First-principles data

Within r2SCAN on HSE06 geometries, a technetium-for-gallium substitution in ZnGaInO4 (#10) (Ga and Zn ordered in rows, charge 0, spin 2, about Cs symmetry, nucleus: In with 6 O at 2.14 to 2.22 Å, 3.64 Å from the atom with the most spin, mean of 2 alike) is found to have a C_Q(¹¹⁵In) of 149 MHz and a Voronoi spin population of the atom of 0.005 electrons.
An aluminum-for-indium substitution neighboring a nitrogen-for-oxygen substitution in c-In2O3 (charge +2, spin 1/2, on the In site with 6 O at a mean 2.19 Å, about C1 symmetry, nucleus: In with 5 O at 2.16 to 2.19 Å and 1 N at 2.53 Å, 2.53 Å from the atom with the most spin) was studied in HSE06, where its C_Q(¹¹⁵In) equals 157 MHz, its asymmetry parameter of the electric-field-gradient (EFG) tensor equals 0.76, its Voronoi spin population of the atom equals -0.003 electrons, its s-projected spin magnetization within the atom's PAW sphere equals -0.003 electrons and its p-orbital spin population in the atom's PAW sphere equals -0.002 electrons.
An indium-for-tin substitution neighboring an indium-for-tin substitution in rutile SnO2 (charge +1, spin 3/2, about C1 symmetry, nucleus: In with 6 O at 2.07 to 2.30 Å, part of the defect, 2.29 Å from the atom with the most spin) was studied in r2SCAN on HSE06 geometries (remark: a lower, rearranged state exists; a state with opposed spins is lower; the ground state is unsure), where its C_Q(¹¹⁵In) equals 198 MHz and its Voronoi spin population of the atom equals -0.010 electrons.